Simulation summary

Crystal & Symmetry & Case & Functional & Remark & Result \\
\hline
Zr4ZnO2 & Cmcm & - & r²SCAN & - & V/N 15.4 Å3/atom \\
Na3Zn2O4 & Pnnm & - & r²SCAN & the magnetic order is undecided & magnetic moment per atom 0.11 μB per atom \\
MgIn2Cl4 & Pbam & - & r²SCAN & - & shear modulus 10 GPa; Young's modulus 24 GPa \\
MgCo4(TeO3)4Br2 & C2/c & - & r2SCAN+U+rVV10 & - & incompressibility 45 GPa \\
Ge3Se4 & P2_1/c & - & optB86b-vdW & - & theoretical density 5.02 g/cm^3; signed distance to the hull of all other phases (positive above) 33 meV atom⁻¹ \\
Li2B12H12 & Fm-3 & - & HSE06 & - & calculated lowest direct bandgap 6.76 eV \\
Cs3SbH2 & P-1 & - & r²SCAN & - & theoretical density 3.76 g/cm^3; signed distance to the hull of all other phases (positive above) 26 meV atom⁻¹; E_coh 1.91 eV per atom \\
Hf2N2S & P-3m1 & - & r²SCAN & - & V/N 14.2 Å3/atom \\
Ba3LaH8 & Pm-3m & - & r²SCAN & - & calculated bandgap 0.00 eV \\
ScNb2O6 & P42/mnm & (100) surface & r²SCAN & - & surface energy γ 0.85 J/m² \\
Ca5V3O12 & P2_12_12_1 & - & r2SCAN+U & - & bipolar energy splitting 0.00 eV \\
Zr2N2S & P-3m1 & - & HSE06 & - & calculated lowest direct bandgap 2.60 eV \\